Calculated properties

| Compound | System | Method | Remark | Result |
|---|---|---|---|---|
| chd adsorbed on Mo(110) precovered with 1.7 PhEt per nm² | 1.75 nm² cell, PhEt: ethylbenzene, chd: 1,3-cyclohexadiene | rev-vdW-DF2 | the search may have missed a lower arrangement of the layer | net adsorbate charge (Bader partitioning of the electron density) -1.05 e; change in work function due to adsorption -0.13 eV; highest harmonic wavenumber of the adsorbate 3042 cm^-1 |
| RhCl_ads on rhodium (100) | - | rev-vdW-DF2 | - | net adsorbate charge (Bader partitioning of the electron density) -0.16 e; work-function difference between the surface with and without the adsorbate, one adsorbate per 1.16 nm² 0.42 eV; highest harmonic wavenumber of the adsorbate 393 cm^-1 |
| HCOO adsorbed on Ir(111) with an Cl precoverage of 7.8 nm⁻² | periodic surface cell of 1.03 square nanometres | rev-vdW-DF2 | the search may have missed a lower arrangement of the layer | net adsorbate charge (Bader partitioning of the electron density) -0.42 e; change in work function due to adsorption -0.21 eV; highest harmonic wavenumber of the adsorbate 3004 cm^-1 |
| CO* on Al/Rh-terminated RhAl(110) precovered with 4.0 Al(CH3)/nm² | periodic surface cell of 1.01 square nanometres | rev-vdW-DF2 | - | net adsorbate charge (Bader partitioning of the electron density) -0.24 e; change in work function due to adsorption 0.09 eV; highest harmonic wavenumber of the adsorbate 1951 cm^-1 |
| Co(tmeda)Cl2 adsorbed on Co/Si-terminated CoSi(100) precovered with 2.6 N(CH3)2 per nm² | 1.56 nm² cell, tmeda: tetramethylethylenediamine | rev-vdW-DF2 | an adsorbed state may be short-lived | net adsorbate charge (Bader partitioning of the electron density) -0.82 e; change in work function due to adsorption -0.23 eV; highest harmonic wavenumber of the adsorbate 3087 cm^-1 |